DFT results

r2SCAN+rVV10 gives ZrGeTeSe3 [Cmc2_1] a formation enthalpy of -0.86 eV atom⁻¹. r²SCAN gives TiHf4Sc [C2] a formation enthalpy of 0.02 eV atom⁻¹. r²SCAN predicts that InNi6La12 [Im-3] has a formation enthalpy of -0.29 eV atom⁻¹. r²SCAN predicts that Sc5CuSe4 [I4/m] has a formation enthalpy of -1.50 eV atom⁻¹. r2SCAN+rVV10 gives Bi2CdAm [I4/mmm] a formation enthalpy of -0.51 eV atom⁻¹. r²SCAN predicts that AlCo5 [Cmmm] has a formation enthalpy of -0.11 eV atom⁻¹. r²SCAN gives Fe3Sn [Pm-3m] a formation enthalpy of 0.09 eV atom⁻¹. r2SCAN+rVV10 gives PuYRb2Te4 [P2/m] a formation enthalpy of -1.56 eV atom⁻¹. r²SCAN gives Mo4W2Nb3 [P-3m1] a formation enthalpy of -0.10 eV atom⁻¹. r2SCAN+rVV10 gives C5H6OS [P2_12_12_1] a formation enthalpy of -0.12 eV atom⁻¹. r²SCAN predicts that Zn3Ta2Ti4C3 [C2/c] has a formation enthalpy of -0.58 eV atom⁻¹. r2SCAN+rVV10 gives Rb2FrI3 [P-3m1] a formation enthalpy of -1.70 eV atom⁻¹. r2SCAN+U gives CrFeMgO4 [Imma] a formation enthalpy of -2.35 eV atom⁻¹. r²SCAN gives Cu3La4Si [Pmm2] a formation enthalpy of -0.30 eV atom⁻¹. r2SCAN+U+rVV10 gives chromium oxybromide [Pmmn] a formation enthalpy of -1.71 eV atom⁻¹. r²SCAN gives In6Au5 [C2/m] a formation enthalpy of -0.19 eV atom⁻¹. r2SCAN+rVV10 predicts that HgCeCsTe3 [Cmcm] has a formation enthalpy of -1.22 eV atom⁻¹. r2SCAN+rVV10 predicts that AcRbSeS [R3m] has a formation enthalpy of -2.10 eV atom⁻¹. r²SCAN gives Ga7Ca12Ba2 [P-6] a formation enthalpy of -0.35 eV atom⁻¹. r²SCAN gives ScVO2(SeO3)2 [P21/c] a formation enthalpy of -1.95 eV atom⁻¹. r2SCAN+U+rVV10 predicts that PaCoI6 [P-31m] has a formation enthalpy of -0.83 eV atom⁻¹. r²SCAN gives Ga6Fe6Tm [Immm] a formation enthalpy of -0.28 eV atom⁻¹. r²SCAN gives Co2Fe3 [P4/mmm] a formation enthalpy of -0.19 eV atom⁻¹. r2SCAN+U predicts that TaCoBa2O6 [Immm] has a formation enthalpy of -2.83 eV atom⁻¹.